At the DFT-r2SCAN level, Y5Rh4Ga (space group P4/mmm) shows an electric field gradient Vzz at Ga of -0.56 ×10²¹ V/m², a Ga quadrupolar asymmetry parameter ηQ of 0.00, an absolute value of the nuclear quadrupole coupling constant of gallium of 2.33 MHz and a highest Ga NQR frequency of 1.16 MHz.